formula  case  method  remark  isotropic ¹⁷O hyperfine coupling a [MHz]  axial ¹⁷O hyperfine coupling b (A∥ = a + 2b) [MHz]
magnesium monoxide  oxygen divacancy, charge +1, spin 1/2, about D2h symmetry, nucleus: O with 6 Mg at 2.05 to 2.12 Å, 2.09 Å from the atom with the most spin, mean of 4 alike  r2SCAN on HSE06 geometries  in a test radical the isotropic part was over 25% off the all-electron value  -7.25  -1.76